Calculated properties

crystal & symmetry & system & method & remark & result & experimental value \\
\hline
Pt$_3$SnS$_2$Se$_6$ & Pm & 2D slab, number of layers: 2 & r2SCAN+D3(BJ) & doubtful & ionization energy 5.93 eV & - \\
Ti5Se4 & I4/m & B substituting for Se, 1 in 12 & MS-B86bl & - & density of states within about 0.4 eV of the Fermi level 0.802 states/eV per atom & - \\
RuLi$_4$H$_6$ & R$\bar{3}$c & neutral point defect V$_{\mathrm{Li}}$ (8-fold site), 44-atom cell, μ$_i$ = μ$_i$(pure element) & GGA-PBEsol & - & formation energy 3.01 eV & - \\
Ni$_3$MnSe$_6$ & R$\bar{3}$ & - & GGA-PBEsol & - & volume 16.7 Å³/atom & - \\
FeAsTe & P2$_1$/c & - & HSE & - & computed smallest direct gap 1.655 eV & - \\
Nb$_5$Te$_4$ & I4/m & point defect W$_{\mathrm{Nb}}$ (7-fold site), 1/15 substitution & optB88-vdW & - & density of states within about 0.4 eV of the Fermi level 0.647 states/eV per atom & - \\
monoclinic CZGS & C2, monoclinic & - & GGA-PBEsol & - & lattice constant a 7.454 Å; lattice constant b 10.48 Å; lattice constant c 5.271 Å; density 4.486 g/cm³; mean distance to the nearest neighbour 2.268 Å; mean distance from Ge to its 4 nearest neighbours 2.261 Å & Cu2ZnGeS4 (orthorhombic, Pmn21): density = 4.34 g/cm³ (experimental density) \\
K$_2$CsCl$_3$ & Immm & (010) surface plane, 9.8 Å thick & r2SCAN+SOC & doubtful: it includes the strain energy of another functional's geometry & surface energy 0.11 J/m2 & - \\